First-principles data

r²SCAN gives demicheleite-(Cl) (BiSCl) a maximum eigenvalue of the hole effective-mass tensor of 1.82 m₀, a splitting between the top two valence bands at the VBM of 0.59 eV, a minimum interband spacing to the next-higher band over near-edge electron states of 0.39 eV, a smallest separation ΔE_min to the next band for near-edge hole states of 0.30 eV and a limited DOS mass of electrons calculated with r2SCAN of 1.14 m₀.

r²SCAN predicts that LiSbSe2 (space group Fd-3m, no. 227) has a maximum eigenvalue of the hole effective-mass tensor of 0.87 m₀, a splitting between the top two valence bands at the VBM of 0.68 eV, a minimum interband spacing to the next-higher band over near-edge electron states of 0.29 eV, a smallest separation ΔE_min to the next band for near-edge hole states of 0.00 eV and a largest effective mass of either carrier type along any direction of 0.87 m₀.